Computed values

When Ti(001) in No. 225 (10.3 Å film) is calculated with LDA, the work function is 4.04 eV. As measured, Ti (P63/mmc) has a work function of 4.33 eV (clean surface in vacuum).
When D022 Al3V(100) (9.4 Å film) is calculated with GGA-PBEsol, the work function is 4.48 eV.